{"formula": "BaTaO2N", "sg": "Ima2", "xc": "DFT (r2SCAN)", "calculated energy gap [eV]": 1.59, "experiment": "BaTaO2N (cubic perovskite, Pm-3m): optical gap 1.86 eV (powder, 298 K, UV-vis diffuse reflectance)"}